According to SOGGA, a palladium-on-molybdenum substitution in gamma-molybdenum monocarbide (P-6m2) (substituted fraction x = 1/18) has a density of states within about 0.4 eV of the Fermi level of 0.284 states/eV per atom.

At the GGA-PBEsol level, a sulfur-on-phosphorus substitution in Ag2PO4 (Fddd) (substituted fraction x = 1/6) shows a density of states within about 0.4 eV of the Fermi level of 0.336 states/eV per atom.

According to r²SCAN, Sc2Te (C2/m) has a density of states within about 0.4 eV of the Fermi level of 0.871 states/eV per atom.

At the DFT-LDA level, WRu3Si2 (P4/mmm) shows a density of states within about 0.4 eV of the Fermi level of 0.412 states/eV per atom, a shear modulus (Hill average) of 144.5 GPa, a Young's modulus (Hill average) of 375.7 GPa, an elastic constant C11 of 577.4 GPa, an elastic constant C12 of 149.9 GPa and an elastic constant C13 of 216.0 GPa.

At the GGA-PBEsol level, a neutral missing strontium atom in BaSrPdAg (F-43m) (32-atom supercell) shows a density of states within about 0.4 eV of the Fermi level of 0.457 states/eV per atom.

At the r²SCAN+SOC level, a lead-on-zirconium substitution (site 4 of 4) in Zr5Te6 (P-3m1) (substituted fraction x = 1/15) shows a density of states within about 0.4 eV of the Fermi level of 0.574 states/eV per atom.

At the GGA-PBEsol level, a sodium-on-calcium substitution (6-fold site) in Ca3Cu2 (P4/mbm) (substituted fraction x = 1/18) shows a density of states within about 0.4 eV of the Fermi level of 0.652 states/eV per atom.

At the r²SCAN+rVV10 level, V substituting for Al (next to 6 Al and 6 Co) in Co2Al5 (P63/mmc) (1 in 20) shows a density of states within about 0.4 eV of the Fermi level of 0.313 states/eV per atom.